DFT results

Compound & Symmetry & Case & Method & Remark & Energy of formation [eV] \\
\hline
Ga4N3As & Pm & neutral As vacancy (site 1 of 2), 32-atom cell, from the pure elements & HSE06 & doubtful: it includes the strain energy of another functional's geometry & 0.07 \\
C3 Ge1 Si4 & Pmn21 & neutral Si monovacancy (next to 3 C and 1 Ge), 32-site supercell, all Δμ = 0 relative to the elemental phases & r2SCAN+SOC & doubtful: it includes the strain energy of another functional's geometry & 0.60 \\